DFT results

Q: What does r2SCAN give for Sr2PdAuAl4 in Amm2?
A: The absorption of a small sphere in water (400 to 700 nm) is 23 μm²/μm³ and the absorption of a small sphere in water (700 to 1350 nm) is 7.3 μm²/μm³.